Calculated properties

- antipolar orthorhombic (Pbca) ZrO2 with Mg on 3.12% of the cation sites and compensating vacancies on 1.56% of the O sites, clamped to the polar phase's (001) plane at +1% biaxial strain, in its own lowest orientation, one quasi-random Zr31MgO63 cell: DFT-LDA (remark: not checked against measurements) energy relative to the polar Pca21 film -14.6 meV per formula unit
- second intermediate in the aqueous cleavage of the Si-Si bond of SiH-Si under the dimer of a nine-atom cage cut from Si(100) and capped with H (a cluster model of silicon) by OH⁻, 3 further explicit waters, etchant at 1 mol/L, associative path; at this point: with the bond broken and a new group on the center: B3LYP-D4/C-PCM Si-Si distance (bond to the leaving group) 3.994 Å, Si-O distance (new bond) 1.677 Å, angle between the new bond and the bond to the leaving group 51 degrees
- β-Si3N4(0001) with 6.0 NH2 and 6.0 NH per nm², band of the symmetric Si-H stretch of SiH2 bonded to I and N (one mode per cell) at the reacting site after the step N-H* + SiH2I2 → N-SiH2I* + HI, 1.5 nm² cell: r2SCAN+rVV10 (remark: the product may have lower forms) mean length of the stretching bonds 1.480 Å, Cartesian force constant between the bond's two atoms (along the bond) 16.9 eV/Å²
- Zr⁺ production in the gas phase through e⁻ + ZrH → Zr⁺ + H + 2e⁻: B2GP-PLYP-D3(BJ)//ωB97X-D3(BJ) (remark: not checked against measurements; a ground state's spin is unsure; an atom's spin-orbit lowering may be too small) thermochemical threshold energy at 0 K 8.90 eV
- gaseous ZrF3Cl, name: chlorotrifluorozirconium: ωB97M-V without VV10//ωB97X-D3(BJ) dipole moment 0.11 D
- bare molybdenum(110), MoO2Cl2 adsorbed on a full inhibitor layer of diethyl sulfide (bound by Et2S → C2H5S* + C2H5*; 2.6 per nm²), less one molecule per cell,, 1.54 nm² cell, gas at 10 Pa: transition-state theory on rev-vdW-DF2//r2SCAN+rVV10 (remark: not checked against measurements; the reference layer relaxed to a lower form; with estimated vibrations) log10 of the equilibrium fractional coverage by the intact molecule, ignoring reactions (400 °C) 0.0
- Si(100)-(2×1), with one NH2 and one H on each dimer, and every NH2 on the same side of the row, etch step (*Si)2(*SiH)Si(NH2) + HF(g) + H2O(g) → (*Si)2SiF(NH2) + *SiH2 + H2O(g) (HF breaking the Si-Si dimer bond, with H2O as the proton's relay), 1.18 nm² cell: r2SCAN+rVV10 (remark: this method missed its lab check on barriers) activation barrier (from the adsorbed state) 1.94 eV, transition-state energy (relative to the separated reactants) 0.61 eV, reverse barrier (from the adsorbed products) 2.59 eV
- N2O(a) → NO(a) + N(a) on the Ru(0001) facet: RPBE//rev-vdW-DF2 activation barrier from the adsorbed reactant 0.05 eV, energy of the transition state relative to the gas-phase reactant -0.15 eV
- dissociation of gaseous BeCl into Be and Cl atoms: r2SCAN-D4//ωB97X-D3(BJ) (remark: not checked against measurements) bond dissociation energy at 0 K 4.34 eV
- Ga2O3 in the amorphous state, O atom (bonded to 3 Ga; 2.88 Å from the defect) at interstitial H (charge -1; as H on metal; nearest metals Ga at 1.6 Å, Ga at 1.9 Å, Ga at 2.8 Å, Ga at 2.9 Å and Ga at 2.9 Å): LAK on r2SCAN geometries (remark: such values missed their lab check; a learned potential made the glass; usually not the lowest form at this charge) quadrupole coupling C_Q of ¹⁷O 5.62 MHz
- amorphous InGaZnO4, O atom (bonded to 1 In, 2 Ga and 1 Zn at 1.86 to 2.29 Å), defect-free, quenched sample 5: HSE06 on r2SCAN geometries (remark: such values missed their lab check; a learned potential made the glass) quadrupole coupling C_Q of ¹⁷O -3.39 MHz
- gaseous MoO2Cl2(NHMe2)⁻, doublet, anion of: dichloro(dimethylamine)dioxomolybdenum: ωB97X-D3(BJ) Hirshfeld charge on the Mo atom 0.64 e, Hirshfeld charge on each O atom -0.46 e, least positive Hirshfeld charge on one Cl atom -0.41 e, most positive Hirshfeld charge on one Cl atom -0.38 e, Hirshfeld charge on the dimethylamine ligand 0.08 e, Hirshfeld spin population on the Mo atom 0.74
- gas-phase reaction FeCp2 + HF → FeCpF + CpH: ωB97M(2)//PBE0-D3(BJ) (remark: not checked against measurements; far from the other functionals) reaction enthalpy at 298 K 274.3 kJ/mol
- nitrogen incorporated in place of oxygen in an amorphous oxide of In, Ga and Zn in the atomic ratio 5:1:6, at an O site originally bonded to Ga at 1.83 Å, Zn at 1.90 Å, In at 2.20 Å: HSE06 hybrid DFT (remark: a learned potential made the glass; not checked against measurements, and a related check on crystals missed; one site in one model) transition level above valence band (+1/-1) 2.03 eV
- vapor-phase elimination of atomic Cl from LaCl3(AsH3) to give LaCl2(AsH3): CCSD(T)//ωB97X-D3(BJ) (remark: not checked against measurements) bond dissociation energy at 0 K 5.52 eV
- gas-phase dissociative ionization e⁻ + Ti(NEtMe) → Ti⁺ + NEtMe + 2 e⁻: PBE0-D3(BJ)//ωB97X-D3(BJ) (remark: not checked against measurements; a ground state's spin is unsure) thermochemical threshold energy at 0 K 9.49 eV
- α-cristobalite SiO2(101) with a single-silanol surface concentration of 4.9 × 10¹⁴ cm⁻², reaction O-AlCl2* + OH → O-AlCl(OH)* + Cl (ligand's substitution by a radical; following O-H* + AlCl3 → O-AlCl2* + HCl; the grafted Al is bonded to one O and one OH of the surface), 1.63 nm² cell: HSE06-D3(BJ)//r2SCAN+rVV10 lowest unoccupied level of the slab (after the step, with any gaseous product gone, relative to vacuum) -1.49 eV
- surface reaction CHOH* → COH* + H* on the Ni-terminated δ-Ni2Si(100) surface (axes b < a < c): RPBE//rev-vdW-DF2 activation barrier from the adsorbed reactant 0.73 eV
- 4H-silicon carbide [P63mc], Ir on the Si site, on the hexagonal site of Si, net spin 0 μB at charge +1 and 1 μB at charge 0: DD-r2SCAN (remark: such values missed their lab check) vertical emission energy if radiative (electron capture at charge +1) 1.29 eV, vertical photoionization energy (electron release from charge 0) 1.91 eV, vertical emission energy if radiative (hole capture at charge 0) 1.60 eV, vertical photoionization energy (hole release from charge +1) 2.21 eV
- initially bare Ge(100), with buckled dimers (p(2×2)), after adsorbing 1.6 F per nm², removal of one surface atom as GeF2(g), 1.28 nm² cell: RPBE//r2SCAN+rVV10 (remark: not checked against measurements; an upper bound) removal energy (at the easiest site found, with any ligands taken from the surface) 1.86 eV
- thermal ALD of CuAl2 on Al-terminated θ-CuAl2(001) from [Cu(iPr-amd)]2, then Al(CH3CH(CH2)CH3)3, doses: 10 Pa for 2 s then 100 Pa for 10 s, with 5 s purges, iPr-amd: N,N'-diisopropylacetamidinate: a mean-field microkinetic model on RPBE//rev-vdW-DF2 (worse than guessing on published processes) (remark: this model missed its lab check; the precursor already loosens a ligand as it lands; the model has no sink for the precursor's carbon, so any that stays limits growth; saturation is unsure, as dense layers rebuild the surface; no growth of CuAl2, with solid C favoured; that may be false, as this functional puts deposition too far uphill) net Al growth per cycle (200 °C) 0.00 atoms/nm², net Cu growth per cycle (200 °C) 0.00 atoms/nm²
- dangling bond of N3≡Ga• type near the SiO2 interface with both polar faces of Al0.25Ga0.75N, 0.6 Å into the Al0.25Ga0.75N from interface 1, the metal face, (0001), of Al0.25Ga0.75N against SiO2, total charge 0, reaction: among the atoms of Ga• + HF, a step that breaks O-H and forms O-H: r2SCAN meta-GGA (remark: one path at one site in one model; the reactants have a lower arrangement; not checked against measurements) reaction energy (final less initial state) 0.45 eV
- carbon outdiffusion at the rhodium (100) surface, 1.7 C atoms/nm², from its most stable site up to 2.15 Å deep to that on the surface: r2SCAN+rVV10 + harmonic transition-state theory on rescaled rev-vdW-DF2 geometries and vibrations log10 of the rate constant in s⁻¹ (200 °C) 8.0, log10 of the rate constant in s⁻¹ (300 °C) 8.9, log10 of the rate constant in s⁻¹ (400 °C) 9.5
- N in place of one Ta atom 2.2 Å below the Ta(110) surface, N relaxes off the site: r2SCAN+rVV10 on rescaled rev-vdW-DF2 geometries (remark: the same calculation in rev-vdW-DF2 missed its lab check on pure metals; metastable, as a structure with a displaced host atom lies over 1 eV lower) substitution energy (N taken from gaseous NH3 minus 3/2 H2, Ta returned to solid Ta) 0.71 eV, segregation energy (from the like site 4.6 Å deep, negative if this site is favored) 0.00 eV